First-principles data

Y3Ag (P4/mmm) was studied in r²SCAN, where its hyperbolic window width equals 0.00 eV and its average interband ε₂ between 800 and 2500 nm equals 26.